Computed values

Crystal  System  Functional  Remark  Phonon thermal conductivity at 300 K and a defect density of 1 × 10¹⁷ cm⁻³ [W/m-K]  κL at 300 K with 1 × 10¹⁸ defects/cm³ [W/m-K]  κ_lat(300 K) at a defect concentration of 1×10¹⁹ cm⁻³ [W/m-K]  Lattice thermal conductivity (LTC) with 1 × 10^20 defects/cm^3 at T = 300 K [W/m-K]
3C-CSi  chromium-for-carbon substitution, defect charge +1, 2S = 3, off-center Cr (vacancy-interstitial-like geometry), phonon-carrier scattering not included  PBEsol (partly with r2SCAN force constants) + T-matrix and Boltzmann transport  the same calculation in r2SCAN missed its lab check on dopants that give free carriers; the defect's scattering is probably a little low; leaves out scattering by the defect's spin or reorientation; may not be converged in the phonon mesh  480  460  345  141